Simulation summary

a 5-atom Pt cluster on Co(0001), unreacted with the surface by RPBE (remark: the same calculation in r2SCAN+rVV10 missed its lab check; a larger cell may hold a lower, longer shape) => energy of the heaped or upright form less the flat-lying form 1.07 eV
a-Ta₂O₅ slab with 4.7 surface OH per nm², reaction MoCl5 → MoCl4* + Cl* at a full inhibitor layer of aniline (bound by aniline + OH* → C6H6N* + H2O; 3.9 per nm²), less one molecule per cell,, lateral cell area 1.27 nm², under 10 Pa of gas by transition-state theory on r2SCAN+rVV10 (remark: not checked against measurements; an unconfirmed saddle; one patch of a glass that a learned potential made; the adsorbed precursor is ionized, so this holds only at about one per cell; the slab has a lower form; with estimated vibrations) => log10 of the prefactor of the reaction from the adsorbed state in s⁻¹ (400 °C) 12.0, log10 of the rate constant of the reaction from the adsorbed state in s⁻¹ (400 °C) 7.3
CCHCCHC adsorbed on the Rh(111) surface by rev-vdW-DF2 (remark: this method missed its lab check) => formation energy (against CH4(g) and H2(g)) 5.83 eV
H interstitial near the amorphous Al₂O₃/amorphous InGaZn₄O₇ interface, host a-InGaZn₄O₇, depth from interface 1: 1.2 Å, bonded neighbors: 1 O at q = +1, 1 In at q = -1 by DFT-r2SCAN (remark: one site in one model; a metastable level in HSE06; the glass itself may hold the carrier; the same calculation in HSE06 missed its lab check) => transition level above valence band of amorphous InGaZn4O7 (0/-1) 0.88 eV
amorphous ternary oxide containing indium and zinc in a mole ratio of 1 to 1, In atom (bonded to 5 O at 1.99 to 2.23 Å), sample 3, generated by quenching, no defect introduced by HSE06 on r2SCAN geometries (remark: such values missed their lab check, which had only other elements; a learned potential made the glass) => quadrupole coupling C_Q of ¹¹⁵In -152 MHz
bare Mo(110), reaction MoCp2H2 → C10H11Mo* + H* (by C-H scission; MoCp2H2 = bis(cyclopentadienyl)dihydridomolybdenum) at a full inhibitor layer of aniline (bound by aniline → C6H6N* + ½ H2; 2.6 per nm²), 1.54 nm² cell by optB88-vdW//r2SCAN+rVV10 (remark: not checked against measurements; from a constrained structure, not a true saddle; the true top may be higher) => transition-state energy (relative to the separated reactants) 1.54 eV, activation barrier (from the adsorbed state) 2.40 eV, shift of the transition-state energy by the inhibitor (inhibited less uninhibited surface, each at its best site) 4.10 eV
O vacancy with two H inside, in amorphous InGaZnO (cation ratio In:Ga:Zn = 5:1:6), n-type limit (EF at the CBM), references ½O₂ and ½H₂ by HISS (remark: a learned potential made the glass; not checked against measurements; some of its traps are shallow in r2SCAN, and may ionise in a larger cell) => standard deviation over sites of the formation energy (charge 0) 0.42 eV
gas-phase reaction CH2C(OH)CHCO → CH2C(O)CHCO + H by a collision-limit estimate on ωB97M(2)//PBE0-D3(BJ) with Lindemann falloff (remark: not checked against measurements) => log10 of an upper bound on the rate constant in s⁻¹ (300 °C, in 100 Pa of N2) -14.0
bare beta-Si₃N₄ (0001), gain peak (mostly the rock of CH3 bonded to C; the higher in wavenumber of 2 such) in the infrared difference spectrum (after less before, reacting groups only, field normal to the surface, 20 cm-1 line width) of the step Hf(NEtMe)4 → Hf(NEtMe)3* + NEtMe*, 1.5 nm² supercell by r2SCAN+rVV10 (remark: not checked against measurements; the product may have lower forms) => infrared intensity gained (per cell, as that of one line of the same height) 4.8 km/mol
gaseous PH2(CF3), name: (trifluoromethyl)phosphine by ωB97M-V without VV10//ωB97X-D3(BJ) => dipole moment 1.96 D
Cl-covered Si₀.₅Ge₀.₅(001)-2×1, coherently strained to Si (−2.0% in-plane strain), reaction H(g) + Cl* → HCl(g) (abstraction by a radical) at a surface Si atom, surface cell area 2.36 nm² by transition-state theory on RPBE//r2SCAN+rVV10 (remark: r2SCAN+rVV10 missed its lab check on barriers; one random arrangement of the alloy) => log10 of the rate of crossing the barrier in s⁻¹ (from the gas at 1 Torr, per free site, 400 °C) 4.0, log10 of the rate of crossing the barrier in s⁻¹ (from the gas at 1 Torr, per free site, 600 °C) 4.5, log10 of the rate of crossing the barrier in s⁻¹ (from the gas at 1 Torr, per free site, 800 °C) 4.8, log10 of the rate of crossing the barrier in s⁻¹ (from the gas at 1 Torr, per free site, 1000 °C) 5.0
bare Ru(0001) slab, dicarbonyl(cyclopentadienyl)cobalt adsorbed on a full inhibitor layer of aniline (bound by aniline → C6H6N* + ½ H2; 1.9 per nm²), less one molecule per cell,, 1.57 nm² surface unit cell by r2SCAN+rVV10 => shortest distance from the molecule's C to the surface's Ru 2.07 Å, height of the precursor's Co above the undisturbed layer's top heavy atom 0.0 Å, net Bader charge of the adsorbed molecule -1.18 e
gaseous bis(tert-butylimido)bis(dimethylamido)molybdenum (Mo(NtBu)2(NMe2)2), N atom (bonded to C and Mo; one of 2 alike), isolated gas-phase molecule by r2SCAN on r2SCAN+rVV10 geometries => Bader charge of N (ground state) -1.17 e, Bader charge of N (with the core hole, counting its charge) -1.09 e
AbC BcA-stacked parallel PtSe₂-on-HfS₂ heterobilayer, site order bottom to top, uppercase = anion, coherently strained layers by r2SCAN+rVV10 (remark: not checked against measurements) => valence band maximum relative to the vacuum above (at 0.16 of the way from Γ to M) -5.885 eV, share of the valence band maximum on layer 1 from the bottom 0.00 %, share of the valence band maximum on layer 2 from the bottom 100 %, conduction band minimum relative to the vacuum above (at M) -5.063 eV, share of the conduction band minimum on layer 1 from the bottom 99 %, share of the conduction band minimum on layer 2 from the bottom 1 %
the reaction HiPr-amd* → iPr-amd* + H* on Co/Si-terminated CoSi(100), HiPr-amd: N,N'-diisopropylacetamidine, iPr-amd: N,N'-diisopropylacetamidinate by harmonic transition-state theory on optB88-vdW//rev-vdW-DF2 (remark: the same calculation in rev-vdW-DF2 missed its lab check on barriers) => log10 of the forward rate constant in s⁻¹ (200 °C) 8.0, log10 of the forward rate constant in s⁻¹ (300 °C) 9.1, log10 of the forward rate constant in s⁻¹ (400 °C) 9.8, log10 of the backward rate constant in s⁻¹ (300 °C, per site at unit coverages) 4.3, log10 of the reaction probability per collision from the gas (300 °C) 0.0
adlayer of SiH₃ on the Si-terminated (101̄2) surface of TaSi₂, 1.53 nm² surface supercell by RPBE//rev-vdW-DF2 (remark: not checked against measurements) => mean formation energy per adsorbate (0.7 per nm², against SiH4(g) and H2(g)) -0.38 eV, mean formation energy per adsorbate (2.6 per nm², against SiH4(g) and H2(g)) -0.38 eV, mean formation energy per adsorbate (3.9 per nm², against SiH4(g) and H2(g)) -0.33 eV, mean formation energy per adsorbate (5.2 per nm², against SiH4(g) and H2(g)) -0.26 eV